DFT results

HgP₂ (space group Pna2₁, #33)
functional: DFT-r2SCAN
a-axis length: 9.875 Å
unit-cell parameter b: 5.444 Å
unit cell dimension c: 5.149 Å
density: 6.300 g/cm^3
average nearest-neighbor distance: 2.284 Å